First-principles data

1. Ge3C2 in Imm2, (110) surface, 8.1 Å film: DFT-PBEsol electron affinity 4.56 eV
2. caesium metavanadate (CsVO3) in Pbcm, No. 57, (0 1 0) surface plane, slab thickness = 6.1 Å: DFT (LDA) electron affinity 3.04 eV
3. Cs3Ag2Cl3Br2 in I4/mmm, No. 139, (1 0 0) surface plane, slab thickness = 5.1 Å: DFT-r2SCAN electron affinity 2.30 eV
4. neptunyl(VI) fluoride (NpO2F2) in R-3m, No. 166, 2D sheet, 3-layer: rVV10 electron affinity 7.13 eV
5. YFBr2 in Immm, No. 71, 2D sheet, 2-layer: rev-vdW-DF2 electron affinity 4.02 eV
6. BaHOBr in Pnma, No. 62, (0 1 0) surface plane, slab thickness = 6.5 Å: HSEsol+SOC electron affinity 1.31 eV
7. InGa5TeSe5 in Cm, No. 8, 2D sheet, 2-layer: HSE06+D3 (remark: doubtful) electron affinity 3.68 eV
8. FrInO2 in I-42d, No. 122, (1 1 0) surface plane, slab thickness = 11.2 Å: DFT-HSE06 electron affinity 2.46 eV
9. BaBF5 in Pmn21, No. 31, (1 0 0) surface plane, slab thickness = 12.4 Å: PBEsol+D3 electron affinity 0.85 eV
10. Sn3GeSSe7 in Cm, sheet, 2 layers: HSE06+D3 (remark: doubtful) electron affinity 5.19 eV
11. MoSeTe, bismuth replacing tellurium (Bi_Te) in a sheet, 1/12 substitution: HSEsol electron affinity 4.78 eV
12. YAl3O6 in C2/c, No. 15, (1 0 0) surface plane, slab thickness = 9.6 Å: DFT-r2SCAN electron affinity 2.00 eV